DFT results

Task: estimate the HISS result for the (100) surface of Cd5Se3Te2 (I-4m2) (4.4 Å film).
Answer: electron affinity (EA) 3.39 eV